(110)-oriented Al₃Au₄ surface (I4/mmm), 4.9 Å thick by PBEsol -> surface energy σ 0.79 J m⁻²
(100)-oriented NiPt₂Fe surface (I-4m2), 5.6 Å thick by LDA (remark: doubtful: it includes the strain energy of another functional's geometry) -> surface energy σ 2.56 J m⁻²
RuNi2Cu (P-6m2), (11-20) surface, 5.1 Å film by PBEsol -> total magnetic moment per atom 0.26 μB/atom
(100)-oriented HgP₂ surface (Pna2₁), 4.9 Å thick by HSE06+BSE -> exciton binding energy (lowest direct state) 0.658 eV, lowest bright exciton energy 1.442 eV